Compound	Case	Functional	Remark	Result
amorphous Si$_2$N$_2$O terminated with 1.7 NH$_2$, 3.4 OH and 3.4 NH per nm²	surface N atom (bonded to H and 3 Si; donating an H bond to O; 2.1 Å below the adsorbate-free surface's top heavy atom) beside intact adsorbed AlCl3, adsorbed at an areal density of 0.85/nm²	r2SCAN+rVV10	one small patch, and a learned potential made the glass; the surface is metastable, as it has a lower form; a bond of the surface opens	interatomic distance between bonded N and H atoms 1.05 Å; shortest N–Si bond length 1.82 Å; largest bond length d(N–Si) 1.88 Å; H···O distance of the donated hydrogen bond 1.80 Å
bare Mo(110)	N atom (bonded to H and 2 C, and to Mo of the surface) of intact adsorbed HNEtMe, coverage 0.89 per nm²	r2SCAN+rVV10	-	interatomic distance between bonded N and H atoms 1.02 Å; shortest N–C bond length 1.47 Å; largest bond length d(N–C) 1.49 Å; interatomic distance of the N-Mo bond (adsorbate to substrate) 2.34 Å; height z (z = 0 at the top heavy atom of the adsorbate-free surface) 2.5 Å
(111)-oriented TiN with one NH on every N site of the next growth layer	surface N atom (bonded to H and 3 Ti, and to Al of the adsorbate; donating an H bond to N; 0.2 Å above the adsorbate-free surface's top heavy atom) beside intact adsorbed AlMe3, adsorbed at an areal density of 1.08/nm²	r2SCAN+rVV10	an idealized termination	interatomic distance between bonded N and H atoms 1.04 Å; shortest N–Ti bond length 2.09 Å; largest bond length d(N–Ti) 2.26 Å; bond length between surface N and adsorbate Al 2.04 Å; H···N distance of the donated hydrogen bond 2.14 Å
bare β-Si$_3$N$_4$ (10-10) surface	surface N atom (bonded to H and 2 Si; donating an H bond to N; level with the adsorbate-free surface's top heavy atom) beside reacted aniline (split into C6H6N (on Si) and H (on N)), adsorbed at an areal density of 0.76/nm²	r2SCAN+rVV10	other products may be lower	interatomic distance between bonded N and H atoms 1.03 Å; shortest N–Si bond length 1.69 Å; largest bond length d(N–Si) 1.71 Å; H···N distance of the donated hydrogen bond 1.92 Å
α-Al$_2$O$_3$ (0001) (hydroxylated, bridging OH: 15.3 nm⁻²)	N atom (in NH; bonded to H, and to O of the surface; donating an H bond to O) of reacted atomic N (turned into NH (with H from the slab, on O)), adsorbed at an areal density of 0.73/nm²	r2SCAN+rVV10	other products may be lower	interatomic distance between bonded N and H atoms 1.03 Å; interatomic distance of the N-O bond (adsorbate to substrate) 1.35 Å; H···O distance of the donated hydrogen bond 2.19 Å; height z (z = 0 at the top heavy atom of the adsorbate-free surface) 1.3 Å
bare AlN (10-10) substrate	surface N atom (bonded to H and 3 Al; level with the adsorbate-free surface's top heavy atom) beside reacted AsH3 (split into AsH2 (on Al) and H (on N)), adsorbed at an areal density of 1.08/nm²	r2SCAN+rVV10	other products may be lower	interatomic distance between bonded N and H atoms 1.02 Å; shortest N–Al bond length 1.85 Å; largest bond length d(N–Al) 1.95 Å
bare Al(111)	N atom (in NH2; bonded to 2 H, and to 2 Al of the surface) of the adsorbed product of the step NH3 → NH2* + H* (NH3 dissociates at a bond to H), coverage 0.91 per nm²	r2SCAN+rVV10	the product may have lower forms	interatomic distance between bonded N and H atoms 1.02 Å; interatomic distance of the N-Al bond (adsorbate to substrate) 1.99 Å; height z (z = 0 at the top heavy atom of the adsorbate-free surface) 1.5 Å
silicon (100) surface (2×1) whose dimers each carry one hydrogen atom and one OH group, with all the groups on the same side of the row	N atom (in a molecule with no bond to the surface; bonded to 2 H and N; accepting an H bond from O; one of 2 alike) of intact adsorbed N2H4, adsorbed at an areal density of 0.85/nm²	r2SCAN+rVV10	the surface is metastable, as it has a lower form	interatomic distance between bonded N and H atoms 1.02 Å; bond distance R(N–N) 1.43 Å; H···acceptor distance of the hydrogen bond accepted from O 1.76 Å; height z (z = 0 at the top heavy atom of the adsorbate-free surface) 0.8 Å
HfO$_2$(-111) (monoclinic, hydroxylated, 2.3 terminal OH nm⁻² + 2.3 bridging OH nm⁻²)	N atom (bonded to H and 2 C, and to Hf of the surface; donating an H bond to O) of intact adsorbed HNEt2, adsorbed at an areal density of 0.76/nm²	r2SCAN+rVV10	-	interatomic distance between bonded N and H atoms 1.03 Å; interatomic distance between bonded N and C atoms 1.49 Å; interatomic distance of the N-Hf bond (adsorbate to substrate) 2.44 Å; H···O distance of the donated hydrogen bond 1.91 Å; height z (z = 0 at the top heavy atom of the adsorbate-free surface) 0.8 Å